First-principles data

ωB97M-V//r2SCAN+rVV10 predicts that the reaction [C4H10O2Si]H* + Hf(NMe2)4 → [C4H10O2Si]Hf(NMe2)3* + HNMe2 (Hf(NMe2)4 = tetrakis(dimethylamido)hafnium) at a full inhibitor layer of butyltrihydroxysilane (bound by Si(nBu)(OH)3 + H* → SiC4H11O2* + H2O; 2.8 per nm²), less one molecule per cell, on a-SiO2 with a surface OH coverage of 4.1 per nm² (1.45 nm² of surface per supercell) (remark: not checked against measurements; one patch of a glass that a learned potential made; the slab has a lower form) has a reaction energy with the products still adsorbed, referenced to the separated reactants of -2.73 eV and an overall reaction energy, separated reactants to separated products of -1.50 eV.

one-shot HSE06 on r2SCAN+rVV10 orbitals and geometries gives a free-standing (011) film of 8 cation layers cut from polar orthorhombic (Pca21) HfO2 (polar axis c, with 1 × (O replaced by N on the positive face and O replaced by F on the negative face) per 37 Å² cell) (remark: not checked against measurements; the k-mesh can miss a band edge) an ionisation energy E_I on the P+ side of 6.61 eV, an E_vac − E_VBM at the negative polar surface of 6.79 eV, an electron affinity (positive polarization face) of 1.42 eV, an E_vac − E_CBM at the negative polar face of 1.60 eV and a theoretical energy band gap (counting any surface states) of 5.19 eV.

r2SCAN+SOC + Boltzmann transport with a constant mean free path gives InNbS2 [P-6m2] (at the r2SCAN equilibrium geometry) (remark: not checked against measurements) a three-axis-averaged transverse orbital Δρ/ρ(0) at Bℓ = 100 T nm (ℓ the mean free path) of 1.3 %, a three-axis-averaged transverse orbital Δρ/ρ(0) at Bℓ = 1000 T nm (ℓ the mean free path) of 41 %, an orbital contribution to the longitudinal magnetoresistance at Bλ = 100 T nm, averaged over x, y and z of 0.37 % and an orbital contribution to the longitudinal magnetoresistance at Bλ = 1000 T nm, averaged over x, y and z of 7.8 %.

B2GP-PLYP-D3(BJ)//ωB97X-D3(BJ) gives the gas-phase dissociative ionization e⁻ + HfOBr → HfBr + O⁺ + 2 e⁻ (remark: not checked against measurements; spin-contaminated) a minimum energy thermochemically required for the reaction at 0 K of 21.37 eV.

ωB97M-V//ωB97X-D3(BJ) predicts that gaseous NiCl2 (name: nickel dichloride) (remark: not checked against measurements) has an ionisation energy (vertical) of 11.49 eV, an EA (vertical) of 2.88 eV, an EA_adiab of 2.96 eV and a vertical detachment energy of the anion of 3.08 eV.

LAK on r2SCAN geometries gives an O atom (bonded to 2 Ga and 1 Zn; 3.30 Å from the defect) at interstitial H (charge -1; as a hydroxyl; nearest metals Ga at 2.2 Å, Ga at 2.4 Å, Zn at 2.4 Å, Zn at 2.6 Å and Zn at 2.7 Å) in amorphous gallium-zinc oxide (1:1 Ga:Zn) (remark: such values missed their lab check; a learned potential made the glass; metals trap two of the electrons, and in HSE06 such forms are almost never as stable as charge +1; includes a lasting rearrangement of the glass) a ¹⁷O quadrupole coupling C_Q (eQV_zz/h) of -4.83 MHz.

transition-state theory on PBE0-D3(BJ) predicts that the gas-phase reaction B(tBu)Cl2 → BHCl2 + Me2C=CH2 (remark: not checked against measurements) has a log10 k_uni (s⁻¹) in the high-pressure limit at 200 °C of -5.4, a log10 k_uni (s⁻¹) in the high-pressure limit at 300 °C of -2.3 and a log10 k_uni (s⁻¹) in the high-pressure limit at 400 °C of -0.1.

r2SCAN+rVV10 gives a C atom (bonded to 2 H, C and Ga; one of 3 alike) of intact adsorbed GaEt3 on TiN(111) slab capped by a complete O plane in place of the next N plane, with one O–H bond per three capping O atoms (adsorbate coverage of 1.08 per nm²) (remark: an idealized termination) a bond length d(C-H) of 1.10 angstrom, a bond length d(C-C) of 1.54 angstrom, a bond length d(C-Ga) of 2.00 angstrom and a vertical distance above the highest heavy atom of the adsorbate-free surface of 2.8 angstrom.